First-principles data

We ran r²SCAN on VMoCo6 in P4/mmm and found that its μ_0M_s is 0.36 T and its electron spin polarisation at ε_F is -80 %.
We ran r²SCAN on La4Al3Sn in Pmm2 and found that its magnetic moment is 0.0 μB per atom.
When NaAgAl2S4 in I-42m is calculated with r²SCAN, the average QTAIM charge of Na is 0.85 e, the average QTAIM charge of Ag is 0.41 e, the average QTAIM charge of Al is 2.34 e and the average QTAIM charge of S is -1.49 e.
We ran r²SCAN on ScZrNiRu in Pmmm and found that its formation enthalpy is -0.5 eV/atom.